Nb, (110)-oriented surface, 11.7 Å slab by PET-OMat-S (machine-learned potential) => surface energy 1.98 J/m²; vs measured: Nb (Im-3m): mean surface energy 2.21 J/m² (at melting point, in vacuum, zero creep)
ZrTi2CN2 (space group I4mm), (110)-oriented surface, 8.7 Å slab by PET-OMat-S (machine-learned potential) => surface energy 1.14 J/m²
rutile-type SiO2, (001)-oriented surface, 8.1 Å slab by SevenNet-l3i5 (machine-learned potential) => surface energy 2.42 J/m²; vs measured: SiO2 (amorphous): mean surface energy 0.26 J/m² (296 K, total surface energy (enthalpy), heat of solution)
ZnCd2Te3 (space group I-4m2), (100)-oriented surface, 9.0 Å slab by PET-OMat-S (machine-learned potential) => surface energy 0.19 J/m²
BaLi2Si (space group Pmmn), (100)-oriented surface, 9.3 Å slab by MACE-MPA-0 (machine-learned potential) => surface energy 0.54 J/m²
wurtzite AlP (space group P63mc), (10-10) surface, 6.7 Å film by vdW-DF-cx (remark: doubtful: it includes the strain energy of another functional's geometry) => surface energy 0.98 J/m²
TaScC2 (space group R-3m), (11-20)-oriented surface, 4.8 Å slab by PET-OMAD-S (machine-learned potential) => surface energy 3.60 J/m²
Al4CuPt (space group Cmme), (110)-oriented surface, 6.6 Å slab by r²SCAN+rVV10 (remark: doubtful: it includes the strain energy of another functional's geometry) => surface energy 1.37 J/m²
SnPb4Se5 (space group I4/mmm), (110)-oriented surface, 12.1 Å slab by vdW-DF-cx (remark: doubtful: it includes the strain energy of another functional's geometry) => surface energy 0.41 J/m²
D03 NiFe3, (110)-oriented surface, 6.0 Å slab by MEAM (force field) => surface energy 2.21 J/m²
hcp Au (space group P63/mmc), (10-10)-oriented surface, 15.1 Å slab by r2SCAN (remark: doubtful: it includes the strain energy of another functional's geometry) => surface energy 0.82 J/m²; vs measured: Au (Fm-3m): mean surface energy 1.41 J/m² (near melting point)
PtNi2 (space group Immm), (100) surface, 4.0 Å film by PBE => surface energy 2.05 J/m²